Calculated properties

| compound | case | method | mean distance between bonded iron and carbon atoms [Å] | shortest intermolecular O···H distance [Å] | shortest intermolecular hydrogen–hydrogen contact distance [Å] | shortest intermolecular O···C distance [Å] | shortest intermolecular Fe···O distance [Å] |
|---|---|---|---|---|---|---|---|
| solid Fe(C8H10O4)(CO)3 (C8H10O4 has SMILES C=C(C(=C)C(=O)OC)C(=O)OC) | molecular crystal, space group P21/c, 4 formula units per primitive cell | rev-vdW-DF2 | 1.950 | 2.18 | 2.24 | 3.18 | 4.10 |